DFT results

DFT-r2SCAN run on Sr3Cu2O5 (Immm) finished: largest atomic moment = 0.47 μB, magnetisation = 0.00 T, lead of parallel spins over the best other order = -79 meV per magnetic atom
DFT-r2SCAN run on Na2MnS3 (C2/m) finished: largest atomic moment = 3.05 μB, magnetisation = 0.00 T, lead of parallel spins over the best other order = -18 meV per magnetic atom
DFT-r2SCAN run on Ba2CuRuO6 (I4/mmm) finished: largest atomic moment = 1.05 μB, magnetisation = 0.00 T, size of the spin polarisation at Fermi level = 0.0 %, lead of parallel spins over the best other order = -2 meV per magnetic atom
DFT-PBE run on CsFeF3 (P63/mmc) finished: largest atomic moment = 3.41 μB, magnetisation = 0.49 T, lead of parallel spins over the best other order = 3 meV per magnetic atom [experiment: CsFeF3 (6H hexagonal perovskite, P63/mmc): saturation moment per atom 0.262 μB (4.2 K)]